DFT results

Formula, System, Method, Remark, Core-level Sn 3d binding-energy shift (relative to the perfect crystal) [eV]
rutile SnO₂, "C-on-O substitution (CO), charge +2, atom: Sn with 5 O at 2.00 to 2.08 Å, 2.2 Å from the defect", HSE06 ΔSCF on r²SCAN geometries, "such values missed their lab check, which had only other elements", 0.83